Simulation summary

Compound	Symmetry	System	Theory	Remark	net magnetic moment μ [μB/atom]
intermetallic CrRh₄	-	slab cut parallel to the (110) plane, t_film ≈ 13 Å, surface ∥ parent {210}_cubic	PBEsol	-	0.24
intermetallic TiAu₂Cu(110) surface	P4/mmm, #123	slab thickness = 6.3 Å	BEEF-vdW	doubtful	0.24
intermetallic Zr₅RuCo₄	P4/mmm, #123	-	PBEsol+SOC	-	0.34
K2IrCl2Br4	C2/m	(001) surface, 11.7 Å film	vdW-DF-cx	-	0.00
intermetallic Co₃Ag₂Al(100) surface	C2/m, #12	slab thickness = 8.1 Å	r²SCAN	-	0.89
intermetallic VZnGa₂	-	slab cut parallel to the (100) plane, thickness ≈ 9 Å, Nb substituted for the outermost V	r²SCAN	-	0.26
AgMnO2	C2/m	(100) surface, 10.7 Å film	HSE06	not the ground state	1.00
rhenium chromium oxide (ReCr₂O₆)	P4₂/mnm, #136	(100) face, slab thickness = 4.5 Å	PBEsol+U	-	0.78
Ni8In	I4/mmm	-	LDA	-	0.32
intermetallic Co₃PdNi(010) surface	Cmcm, #63	slab thickness = 11.2 Å	MS-B86bl	-	1.30
zirconium chromium nitride (Zr₃Cr₂N₅)	C2/m, #12	(100) face, slab thickness = 4.4 Å	HSE06	-	0.69
intermetallic Ta₃WMn₂(101) surface	P4/mmm, #123	slab thickness = 11.7 Å	r2SCAN+rVV10	-	0.34